DFT-r2SCAN predicts that AlZr6Ge (space group P-1, triclinic) (nonmagnetic calculation) has a heat of formation of -0.42 eV per atom.

DFT-r2SCAN gives RuCaSiSe5 (space group Pc, monoclinic) a volume per atom of 24.6 Å3/atom.

r2SCAN+U predicts that Fe2Bi4O9 (space group P-421c, tetragonal) has a shear modulus G of 36 GPa and a Young modulus of 92 GPa.

DFT-r2SCAN predicts that PdCr2Ti3Ge3 (space group Amm2, orthorhombic) has a maximum local moment m_max of 2.38 Bohr magnetons, a saturation magnetic polarisation Js of 0.22 T, a spin polarization ratio at the Fermi energy (absolute value) of 23 % and an energy gain of the FM state over the most stable alternative spin configuration of 19 meV per magnetic atom.

DFT-r2SCAN gives iron(III) niobate (FeNbO4) (space group C2/m, monoclinic) a crystal density of 4.62 g cm⁻³, an E_hull (compound itself excluded from the hull) of -4 meV per atom and an E_coh of 6.14 eV per atom.

r2SCAN+rVV10 predicts that Ge2MoO7 (space group P21) has a volume per atom of 10.4 Å3/atom.

r2SCAN+rVV10 gives Si3As2Se3 (space group P-1, triclinic) a volume per atom of 25.1 Å3/atom.

DFT-r2SCAN predicts that NbCa3O5 (space group P21/c, monoclinic) has a heat of formation of -3.08 eV per atom.

r2SCAN+rVV10 predicts that Sc2Mg2Te5 (space group C2/m, monoclinic) has a crystal density of 5.05 g cm⁻³, an E_hull (compound itself excluded from the hull) of 44 meV per atom and an E_coh of 3.95 eV per atom.

DFT-r2SCAN gives GaAuMn6Nb4 (space group P-3m1, trigonal) a heat of formation of -0.12 eV per atom.

DFT-r2SCAN gives Ba2GeO3 (space group P21/m, monoclinic) a crystal density of 5.71 g cm⁻³, an E_hull (compound itself excluded from the hull) of 159 meV per atom and an E_coh of 5.11 eV per atom.

DFT-r2SCAN gives Sr3SnOS4 (space group P63/mmc) a heat of formation of -1.77 eV per atom.

DFT-r2SCAN predicts that HgMnF4 (space group I41md) has a volume per atom of 14.7 Å3/atom.

DFT-PBEsol gives Mn3TaTi2Ge3 (space group Amm2, orthorhombic) (remark: the magnetic order is undecided) a magnetization M of 0.01 μB per atom.

DFT-HSE06 predicts that MnCrK2H7 (space group Pca21, orthorhombic) has a calculated minimum direct energy gap of 2.50 eV.

r2SCAN+U predicts that VTiO4 (space group C2/m, monoclinic) has a maximum local moment m_max of 0.79 Bohr magnetons, a saturation magnetic polarisation Js of 0.00 T and an energy gain of the FM state over the most stable alternative spin configuration of -1 meV per magnetic atom.

DFT-PBEsol predicts that a Mn11V3Nb4(01-13) slab (space group P-3m1, trigonal) has an E_surf of 3.20 J m⁻².

r2SCAN+U gives a FeCuTmBaO5(102) slab (space group P4mm, tetragonal) an E_surf of 1.11 J m⁻².

DFT-r2SCAN predicts that W3O5 (space group P-1, triclinic) has a crystal density of 10.45 g cm⁻³, an E_hull (compound itself excluded from the hull) of 125 meV per atom, an E_coh of 6.61 eV per atom and a DOS(EF) of 0.18 per eV per atom.

DFT-r2SCAN gives MnLuSi (space group Pnma, orthorhombic) a spin-spiral energy gain over the lowest collinear state of 0.0 meV per magnetic atom, a spin-spiral twist rate q of 0 ° per nm and an angle away from parallel or antiparallel alignment for the spiral's nearest rotating spins of 0.00 deg.

DFT-r2SCAN gives InBH4 (space group Cmcm, orthorhombic) a heat of formation of 0.01 eV per atom.

DFT-HSE06 gives Hg2XeF6 (space group Cmce, orthorhombic) a calculated minimum direct energy gap of 2.42 eV.

DFT-HSE06 predicts that lithium manganate(V) (Li3MnO4) (space group Pmn21, orthorhombic) has a heat of formation of -1.83 eV per atom.

r2SCAN+DMFT at 600 K with a fixed double counting predicts that VNi2Si (space group P63/mmc, hexagonal) (double counting: fixed, bands: r2scan, kelvin: 600) has a magnetic-ion PDOS normalized to the total DOS at the poorer DMFT gap edge (0 when the gap is absent or determined by a wide band) of 0.00 %.

DFT-r2SCAN gives Pt5Fe2Hf (space group I4/mmm, tetragonal) a volume per atom of 15.1 Å3/atom.

G0W0 with spin-orbit coupling predicts that InY2Li3F12 (space group P2/c, monoclinic) has a calculated bandgap of 9.17 eV.

r2SCAN+U gives La2NiMnO6 (space group R-3) a crystal density of 6.63 g cm⁻³.

r2SCAN+U gives MnBe4O5 (space group P21, monoclinic) a crystal density of 3.65 g cm⁻³ and an E_hull (compound itself excluded from the hull) of 91 meV per atom.

DFT-r2SCAN gives TiFe (space group Pm-3m) a bulk modulus B0 of 207 GPa.

r2SCAN+U gives Fe2CoF8 (space group C2/m, monoclinic) a volume per atom of 13.1 Å3/atom.

DFT-r2SCAN gives ordered Sc0.2In0.8N (space group Pmc21, orthorhombic) a calculated bandgap of 0.28 eV.

DFT-r2SCAN gives a Bi2HgSrCs2(120) slab (space group Pmc21, orthorhombic) an E_surf of 0.27 J m⁻².